Calculations on tetragonal Ni6CuAl [P4/mmm, tetragonal] with r2SCAN meta-GGA yield a bulk modulus B_0 of 203 GPa.
With a learned potential, we obtain for tetragonal AgHg2InTe4 [I-42m, tetragonal] (pair: Ag Hg) an energy cost of the most favorable two-atom site exchange from a machine learning interatomic potential, in cells relaxed by that potential and not by DFT of 0.17 eV and an energy above the parent crystal of the most favorable other chemical ordering, from a machine-learning interatomic potential in cells optimized by it and not by DFT (smallest cells, or any if clearly below the parent) of 2 meV atom⁻¹.
Calculations on the (114) facet of scheelite-type strontium chromate (spin polarization neglected) with r2SCAN meta-GGA (remark: perhaps lowered by a distortion) yield a surface energy σ of 0.54 J/m^2.
With HSE06 hybrid DFT, we obtain for tetragonal Ba2MgSi2O7 (barium magnesium disilicate) [P-42_1m, tetragonal] a theoretical minimum direct band gap of 6.43 eV.